1. MoCu3Co2 (P-6m2): AM05 mean density of states in a window of roughly ±0.2 eV centred on E<sub>F</sub> 0.979 states/eV per atom, electron spin polarization in an energy window around E<sub>F</sub> -48.95 %, largest local spin magnetic moment μ<sub>spin</sub> 1.763 μB
2. Ti2NbMo3 (R-3m): r2SCAN mean density of states in a window of roughly ±0.2 eV centred on E<sub>F</sub> 0.619 states/eV per atom, polycrystalline shear modulus in the Voigt-Reuss-Hill approximation 64.62 GPa, E<sub>Hill</sub> 173.9 GPa, elastic stiffness c11 287.1 GPa, elastic stiffness c12 154.9 GPa, elastic stiffness c13 130.8 GPa
3. intermetallic Au<sub>7</sub>Ni (I4/mmm, tetragonal): HSE06 mean density of states in a window of roughly ±0.2 eV centred on E<sub>F</sub> 0.335 states/eV per atom, polycrystalline shear modulus in the Voigt-Reuss-Hill approximation 22.52 GPa, E<sub>Hill</sub> 64.34 GPa, elastic stiffness c11 165.4 GPa, elastic stiffness c12 139.2 GPa, elastic stiffness c13 144.2 GPa
4. intermetallic Hf<sub>2</sub>CrRh (P4/mmm, tetragonal): LDA mean density of states in a window of roughly ±0.2 eV centred on E<sub>F</sub> 0.851 states/eV per atom, average v<sub>F</sub> 2.946 10⁵ m/s, largest local spin magnetic moment μ<sub>spin</sub> 0.000 μB
5. tungsten chromium boride (W<sub>3</sub>CrB<sub>4</sub>) (Imm2, orthorhombic), uniaxial strain ∥ [100]: +0.75%: MS-B86bl mean density of states in a window of roughly ±0.2 eV centred on E<sub>F</sub> 0.400 states/eV per atom
6. manganese germanide (Mn<sub>2</sub>Ge) (P6<sub>3</sub>/mmc, hexagonal), under biaxial strain of +1.5% in the (0001) plane: PBEsol mean density of states in a window of roughly ±0.2 eV centred on E<sub>F</sub> 0.943 states/eV per atom, electron spin polarization in an energy window around E<sub>F</sub> -16.35 %, largest local spin magnetic moment μ<sub>spin</sub> 2.310 μB, E<sub>MAE</sub> (easy axis > 0) 0.174 meV per atom, magnetocrystalline anisotropy energy density (positive for an easy axis) 2.230 MJ/m³, orbital magnetic moment of the most magnetic element 0.032 μB
7. NiAs-type palladium monotelluride, applied [1-100]–[0001] shear of +2.25%: HSE06 mean density of states in a window of roughly ±0.2 eV centred on E<sub>F</sub> 0.359 states/eV per atom, average v<sub>F</sub> 7.186 10⁵ m/s
8. Co2GaGe (Fm-3m), +2.25% uniaxial strain along [111], other dimensions held: SCAN+rVV10 mean density of states in a window of roughly ±0.2 eV centred on E<sub>F</sub> 0.327 states/eV per atom, average v<sub>F</sub> 6.005 10⁵ m/s, electron spin polarization in an energy window around E<sub>F</sub> 16.54 %, largest local spin magnetic moment μ<sub>spin</sub> 0.834 μB
9. 2H-niobium disulfide (P6<sub>3</sub>/mmc, hexagonal), relaxed from the trigonal prismatic 2H phase: HISS mean density of states in a window of roughly ±0.2 eV centred on E<sub>F</sub> 0.748 states/eV per atom
10. Hf<sub>6</sub>Sb<sub>2</sub>As (P-62m, hexagonal): HSE06 mean density of states in a window of roughly ±0.2 eV centred on E<sub>F</sub> 0.558 states/eV per atom
11. gold silicide (AuSi) (P6<sub>3</sub>/mmc, hexagonal): WC mean density of states in a window of roughly ±0.2 eV centred on E<sub>F</sub> 0.387 states/eV per atom, average v<sub>F</sub> 8.631 10⁵ m/s
12. TaSnS<sub>3</sub>Se (Pm, monoclinic): EV93 mean density of states in a window of roughly ±0.2 eV centred on E<sub>F</sub> 0.408 states/eV per atom
13. molybdenum platinum boride (Mo<sub>3</sub>PtB<sub>4</sub>) (Pmmm, orthorhombic), uniaxial strain ∥ [100]: +0.5%: r2SCAN mean density of states in a window of roughly ±0.2 eV centred on E<sub>F</sub> 0.458 states/eV per atom, E<sub>strain</sub> 0.197 meV per atom, tension-positive uniaxial stress 1.447 GPa
14. Cd<sub>4</sub>Sb<sub>2</sub>Se (I4/mmm, tetragonal): WC mean density of states in a window of roughly ±0.2 eV centred on E<sub>F</sub> 0.480 states/eV per atom
15. intermetallic TiTaCu<sub>5</sub>Pt (Pmm2, orthorhombic), under biaxial strain of -2.4% in the (001) plane: HSE06 mean density of states in a window of roughly ±0.2 eV centred on E<sub>F</sub> 0.493 states/eV per atom
16. barium rhodate (P6<sub>3</sub>/mmc, hexagonal): WC mean density of states in a window of roughly ±0.2 eV centred on E<sub>F</sub> 0.555 states/eV per atom
17. Pt4Au3Sn (I4/mmm): r2SCAN mean density of states in a window of roughly ±0.2 eV centred on E<sub>F</sub> 0.350 states/eV per atom
18. intermetallic MgLuPd<sub>4</sub>In<sub>2</sub> (R-3m, rhombohedral), uniaxial strain ∥ [0001]: +1.5%: PBEsol mean density of states in a window of roughly ±0.2 eV centred on E<sub>F</sub> 0.374 states/eV per atom, E<sub>strain</sub> 1.863 meV per atom, tension-positive uniaxial stress 2.184 GPa
19. NbW2Mo4 (C2/m), at 4 GPa: r2SCAN+rVV10 mean density of states in a window of roughly ±0.2 eV centred on E<sub>F</sub> 0.446 states/eV per atom
20. intermetallic Ni<sub>3</sub>Au<sub>2</sub>AgBi<sub>2</sub> (Amm2, orthorhombic), at the lattice parameters of Ni<sub>3</sub>Au<sub>2</sub>AgSn<sub>2</sub>: r2SCAN mean density of states in a window of roughly ±0.2 eV centred on E<sub>F</sub> 0.482 states/eV per atom
21. scandium zirconium titanium oxide (Sc<sub>6</sub>ZrTiO<sub>2</sub>) (Cm, monoclinic): WC mean density of states in a window of roughly ±0.2 eV centred on E<sub>F</sub> 1.199 states/eV per atom
22. intermetallic YHf<sub>2</sub>Co<sub>3</sub> (P4/mmm, tetragonal): EV93 (remark: doubtful) mean density of states in a window of roughly ±0.2 eV centred on E<sub>F</sub> 0.420 states/eV per atom, largest local spin magnetic moment μ<sub>spin</sub> 1.007 μB
23. Zr2CoNiBi2 (P-4m2): LDA mean density of states in a window of roughly ±0.2 eV centred on E<sub>F</sub> 0.513 states/eV per atom
24. YMn2B2 (I4/mmm): r2SCAN mean density of states in a window of roughly ±0.2 eV centred on E<sub>F</sub> 0.415 states/eV per atom, electron spin polarization in an energy window around E<sub>F</sub> -17.66 %, largest local spin magnetic moment μ<sub>spin</sub> 2.236 μB